{"compound": "Hf6In2N", "space_group": "#164", "system": "(0001) surface plane, 20.4 Å thin film", "method": "LDA", "remark": "doubtful: it includes the strain energy of another functional's geometry", "surface energy σ [J/m^2]": 1.99}
{"compound": "Mg2Co3Ga", "space_group": "#166", "system": "neutral Mg on the Ga site, 24-atom host supercell, chemical potentials taken from the elemental phases", "method": "PBEsol", "ΔEf [eV]": 1.54}
{"compound": "Sr2AlO4", "space_group": "#139", "system": "(001) surface plane, 6.2 Å thin film", "method": "HISS", "remark": "doubtful: it includes the strain energy of another functional's geometry", "surface energy σ [J/m^2]": 0.61}
{"compound": "MgY2Ag5", "space_group": "#139", "system": "neutral Ag vacancy (next to 8 Ag, 4 Mg and 2 Y), 32-atom supercell", "method": "r2SCAN", "average outward movement of the atoms coordinating the defect site [angstrom]": -0.047, "largest displacement magnitude among host-lattice atoms [angstrom]": 0.078}
{"compound": "WMo4S4Se6", "system": "Br atom occupying a Se lattice site (site 1 of 6) in a sheet, 1 of 12 replaced", "method": "r2SCAN", "remark": "doubtful", "CBM depth below vacuum [eV]": 4.32}
{"compound": "HfNbPd", "space_group": "#129", "system": "(100) surface plane, 5.1 Å thin film", "method": "r2SCAN", "calculated band-gap energy [eV]": 0.00}
{"compound": "Cu2O", "space_group": "#224", "system": "Ga atom occupying a Cu lattice site, 1 of 16 replaced", "method": "r2SCAN", "remark": "doubtful", "ΔV_atom/V_atom [%]": 2.116}
{"compound": "RhTeS2", "space_group": "R-3m", "system": "(11-20) surface, 3.5 Å film", "method": "SevenNet-l3i5 (machine-learned potential)", "surface energy σ [J/m^2]": 0.30}